Calculated properties

Calculations on an ultrathin sheet of ordered NbSe0.5Te1.5 with PW91 yield a density of states within about 0.2 eV of the Fermi level of 0.861 states/eV per atom.